[r2SCAN+rVV10] a free-standing (111) film of 5 cation layers cut from polar orthorhombic (Pca21) ZrO2, polar axis c, with 1 × (O replaced by N on the positive face and O replaced by F on the negative face) per 46 Å² cell (remark: not checked against measurements): cation Bader charge averaged over cation layer 1 (layer 1 at the positive polar face) = 2.63 e, cation Bader charge averaged over cation layer 2 (layer 1 at the positive polar face) = 2.65 e, cation Bader charge averaged over cation layer 3 (layer 1 at the positive polar face) = 2.68 e, cation Bader charge averaged over cation layer 4 (layer 1 at the positive polar face) = 2.69 e, cation Bader charge averaged over cation layer 5 (layer 1 at the positive polar face) = 2.67 e